Computed values

[RPBE] MgGeN2 (P2_1/c), -1% isotropic strain within the (010) plane: me* = 0.24 mₑ
[DFT-PBEsol] Pb2SbTaO6 (Pmm2), at 1.5 gigapascals: me* = 0.48 mₑ
[PBEsol+D3(BJ)] ordered InSe0.75S0.25 (P-3m1), P-3m1-ordered, unlike-pair fraction 17%: me* = 0.09 mₑ
[DFT-r2SCAN] h-BN: me* = 0.55 mₑ